Task: estimate the r2SCAN meta-GGA result for Y₅Mg₂₄ [I4̄3m, No. 217].
Answer: average on-site harmonic force constant for yttrium 69 N/m and average on-site harmonic force constant for magnesium 52 N/m